## Ba2PtAg (Amm2)
DFT (r2SCAN) results
states at the Fermi level: 0.59 per eV per atom

## cubic perovskite AgMgF3 (Pm-3m)
hybrid DFT (HSE06) results
computed least direct gap: 4.93 eV
computed band gap with spin-orbit coupling: 4.06 eV
computed least direct gap with spin-orbit coupling: 4.69 eV

## SrRh5As2 (Immm)
DFT (r2SCAN) results
interband ε2 (3 eV): 13
interband ε2 (5 eV): 5.2

## C14 Laves phase UNi2
DFT (r2SCAN) results
shear modulus: 59.1 GPa
Young's modulus: 156 GPa
Poisson ratio: 0.32
density: 13.8 g/cm³
hydrostatic bulk modulus: 147 GPa
universal anisotropy index: 0.08
observed: density = 13.46 g/cm³ (C14)

## Ni5AlSi (P4/mmm)
DFT (r2SCAN) results
field gradient Vzz (Al): -0.51 ×10²¹ V/m²
field gradient's asymmetry (Al): 0.00
quadrupole coupling size (Al): 1.81 MHz
highest NQR line (Al): 0.542 MHz
field gradient Vzz (Si): 0.57 ×10²¹ V/m²
field gradient's asymmetry (Si): 0.00

## MnNiAs (Pnma)
DFT (r2SCAN) results
site moments (Mn): 3.92 μB
site moments (Ni): 0.04 μB
site moments (As): -0.05 μB

## TaSbF10 (P-1)
r2SCAN+rVV10 shifted to the HSE06 gap results
refractive index at long wavelengths: 1.49
electronic permittivity: 2.23
refractive index at 589 nm: 1.50
birefringence at long wavelengths: 0.038
birefringence at 589 nm: 0.040
Abbe number: 71

## C38H34Br2P2Pd (P-1)
r2SCAN+rVV10 results
formation energy: -0.03 eV per atom

## CoTi3S6 (P-31c)
DFT (r2SCAN) results
nearest neighbours (Co–S): 2.41 Å
nearest neighbours (Ti–S): 2.43 Å

## TaMnFeAl (F-43m)
DFT (r2SCAN) results
absorption of a small sphere in water (400 to 700 nm): 12 μm²/μm³
absorption of a small sphere in water (700 to 1350 nm): 5.4 μm²/μm³

## Y2PtSi2 (C2/m)
DFT (r2SCAN) results
elastic constant (C46): 10.8 GPa

## Li2Fe(AsO4)(CO3) (P21/m)
r2SCAN+U results
distance to the next valence band of its spin: 0.01 eV